{"compound": "tetragonal SrZnO2", "space_group": "I-42d, No. 122", "method": "r2SCAN", "Zn quadrupolar coupling constant C_Q (absolute value) [MHz]": 19.6, "highest zero-field quadrupole resonance frequency of the Zn nuclei [MHz]": 5.88, "V_zz at the O nucleus [×10²¹ V/m²]": 3.52, "(V_xx − V_yy)/V_zz at the O site": 0.44, "O quadrupolar coupling constant C_Q (absolute value) [MHz]": 2.18, "highest zero-field quadrupole resonance frequency of the O nuclei [MHz]": 0.631}
{"compound": "tetragonal ScMnSb2", "space_group": "P4/nmm, No. 129", "method": "r2SCAN", "Mn quadrupolar coupling constant C_Q (absolute value) [MHz]": 3.27, "highest zero-field quadrupole resonance frequency of the Mn nuclei [MHz]": 0.982}
{"compound": "Ti8CuSb2", "space_group": "C2/m", "method": "r2SCAN", "Sb quadrupolar coupling constant C_Q (absolute value) [MHz]": 55.0, "highest zero-field quadrupole resonance frequency of the Sb nuclei [MHz]": 14.7}
{"compound": "tetragonal BaSr2Al", "space_group": "P4/mmm, No. 123", "method": "r2SCAN", "Al quadrupolar coupling constant C_Q (absolute value) [MHz]": 3.89, "highest zero-field quadrupole resonance frequency of the Al nuclei [MHz]": 1.17}